First-principles data

According to DD-r2SCAN, P incorporated on the Si sublattice in ZrSiO₄ in I4₁/amd (net spin 0 μB at charge +1 and 1 μB at charge 0) (remark: one charge is never the lowest (negative U); such values missed their lab check) has a Franck–Condon relaxation energy in charge state +1 after a vertical transition from charge state 0 of 0.94 eV, a Huang–Rhys factor in charge state +1, starting from the geometry of charge state 0 of 15, an effective vibrational quantum ħΩ at charge +1 along the generalized coordinate Q between charge states +1 and 0 of 55 meV, an effective vibrational quantum ħΩ at charge 0 along the generalized coordinate Q between charge states +1 and 0 of 53 meV and an emission linewidth at 0 K for hole capture by the 0 charge state of 0.59 eV.